First-principles data

Within PBEsol, a lone S ad-atom on Ir(100) (remark: not checked against measurements) is found to have an Eb of the adatom relative to the free atom (negative = bound) of -6.529 eV.
a lone B ad-atom on Al(110) was studied in PBEsol (remark: not checked against measurements), where its Eb of the adatom relative to the free atom (negative = bound) equals -5.938 eV.
a lone Zn ad-atom on W(100) was studied in PBEsol (remark: the same calculation in r2SCAN+rVV10 missed its lab check on metal adatoms), where its Eb of the adatom relative to the free atom (negative = bound) equals -2.422 eV.
Within PBEsol, one Ta atom adsorbed on the Ti(0001) slab with an applied equibiaxial tensile strain of 3% (remark: the same calculation in r2SCAN+rVV10 missed its lab check on metal adatoms; functionals disagree on its spin) is found to have an Eb of the adatom relative to the free atom (negative = bound) of -6.762 eV.
a single P adatom on monolayer MoSe2 was studied in r²SCAN+rVV10 (remark: not checked against measurements), where its Eb of the adatom relative to the free atom (negative = bound) equals -0.524 eV.
Within r²SCAN+rVV10, a single Co adatom on Ta(110) with Pd in a quarter of its top layer (remark: this method missed its lab check on metal adatoms; functionals disagree on its spin; the added element's arrangement is assumed) is found to have an Eb of the adatom relative to the free atom (negative = bound) of -4.355 eV.
Within rev-vdW-DF2, a single Cr adatom on Ru(0001), with a full layer of H in fcc hollows (remark: the same calculation in r2SCAN+rVV10 missed its lab check on metal adatoms) is found to have an Eb of the adatom relative to the free atom (negative = bound) of -2.450 eV.
a single Ag atom adsorbed on clean MgO(100) was studied in HSE06+D3(BJ)//r²SCAN+rVV10 (remark: the same calculation in r2SCAN+rVV10 missed its lab check on metal adatoms), where its Eb of the adatom relative to the free atom (negative = bound) equals -0.703 eV.
a single Co adatom on Cu(100) with Ru in a quarter of its top layer was studied in RPBE (remark: the same calculation in r2SCAN+rVV10 missed its lab check on metal adatoms; the slab's magnetism may be an artefact; the added element's arrangement is assumed), where its Eb of the adatom relative to the free atom (negative = bound) equals -3.345 eV.
a single Al adatom on monolayer h-BN under 3% of biaxial tension was studied in HSE06+D3(BJ)//r²SCAN+rVV10 (remark: the same calculation in r2SCAN+rVV10 missed its lab check on metal adatoms), where its Eb of the adatom relative to the free atom (negative = bound) equals -0.440 eV.
Within r²SCAN+rVV10, a lone Cu adatom on a coherently strained 2 ML Cu overlayer on Mo(110) (remark: this method missed its lab check on metal adatoms; the adatom is partly embedded, or the surface buckles under it; the added element's arrangement is assumed) is found to have an Eb of the adatom relative to the free atom (negative = bound) of -3.854 eV.
Within r²SCAN+rVV10, a lone Au ad-atom on Zr(0001) (remark: this method missed its lab check on metal adatoms; the slab's magnetism may be an artefact) is found to have an Eb of the adatom relative to the free atom (negative = bound) of -4.661 eV.
Within rev-vdW-DF2, a single Sn atom adsorbed on the pristine β-Mo2N(001) surface (remark: the same calculation in r2SCAN+rVV10 missed its lab check on metal adatoms) is found to have an Eb of the adatom relative to the free atom (negative = bound) of -4.320 eV.
Within rev-vdW-DF2, a single Na atom adsorbed on clean TaC(100) (remark: the same calculation in r2SCAN+rVV10 missed its lab check on metal adatoms; the program warned about an electronic state) is found to have an Eb of the adatom relative to the free atom (negative = bound) of -1.248 eV.